{"formula": "ThAsS", "sg": "P4/nmm", "xc": "DFT (r2SCAN)", "bulk modulus B0 [GPa]": 103}
{"formula": "Ni5Fe2", "sg": "C2/c", "xc": "DFT (r2SCAN)", "bulk modulus B0 [GPa]": 199}